Within HSE06, SrC2 (C2/m) is found to have a minimum optical phonon frequency ω<sub>min</sub> at the Γ point (imaginary modes negative) of 62.36 cm⁻¹.
Within rVV10, 1T-VS2 (P-3m1) (-1.2% uniaxial strain along [11-20]) is found to have a minimum optical phonon frequency ω<sub>min</sub> at the Γ point (imaginary modes negative) of 185.6 cm⁻¹.
LiHgBiF6 (P3) was studied in r2SCAN, where its minimum optical phonon frequency ω<sub>min</sub> at the Γ point (imaginary modes negative) equals 50.44 cm⁻¹, its ⟨ε<sub>∞</sub>⟩ equals 3.194, its static refractive index n(0) averaged over directions equals 1.787 and its signed birefringence (n<sub>ε</sub> − n<sub>ω</sub>) equals 0.041.
Within r2SCAN, Li<sub>2</sub>Ta<sub>2</sub>SeS<sub>3</sub> (P3m1) (uniaxial strain ε = +1.5% along [1-100]) is found to have a minimum optical phonon frequency ω<sub>min</sub> at the Γ point (imaginary modes negative) of 43.63 cm⁻¹, a ⟨ε<sub>∞</sub>⟩ of 11.29 and a static refractive index n(0) averaged over directions of 3.360.
Within PET-OMat-S (machine-learned potential), La<sub>2</sub>IrTe (R-3m) is found to have a minimum optical phonon frequency ω<sub>min</sub> at the Γ point (imaginary modes negative) of 74.17 cm⁻¹.
Within PBEsol, K<sub>3</sub>RbGe<sub>2</sub>As<sub>4</sub> (Cm) (uniaxial strain ε = +1% along [100]) is found to have a minimum optical phonon frequency ω<sub>min</sub> at the Γ point (imaginary modes negative) of 56.65 cm⁻¹.
hexagonal GOS was studied in PBEsol, where its minimum optical phonon frequency ω<sub>min</sub> at the Γ point (imaginary modes negative) equals 104.4 cm⁻¹.
Within PET-OMat-S (machine-learned potential), Sc<sub>3</sub>Co<sub>6</sub>AlIn<sub>2</sub> (C2/m) is found to have a minimum optical phonon frequency ω<sub>min</sub> at the Γ point (imaginary modes negative) of 92.36 cm⁻¹.
CaGaH<sub>5</sub> (P2<sub>1</sub>) was studied in r2SCAN, where its minimum optical phonon frequency ω<sub>min</sub> at the Γ point (imaginary modes negative) equals 66.26 cm⁻¹.
Au<sub>2</sub>Ag<sub>3</sub> (C2/m) was studied in EAM (force field), where its minimum optical phonon frequency ω<sub>min</sub> at the Γ point (imaginary modes negative) equals 84.10 cm⁻¹.
Ga5Al3As8 (P3m1) was studied in PBEsol, where its minimum optical phonon frequency ω<sub>min</sub> at the Γ point (imaginary modes negative) equals 29.22 cm⁻¹, its average κ<sub>L</sub> at 300 K equals 25.38 W/mK, its in-plane (⊥ c) lattice thermal conductivity at 300 K equals 29.17 W/mK, its c-axis lattice thermal conductivity at 300 K equals 17.79 W/mK and its mean phonon thermal conductivity κ<sub>ph</sub> at 300 K, excluding phonon-isotope scattering equals 25.67 W/mK.
Within HSE06, AuGeAs<sub>2</sub> (C2/m) is found to have a minimum optical phonon frequency ω<sub>min</sub> at the Γ point (imaginary modes negative) of -38.14 cm⁻¹.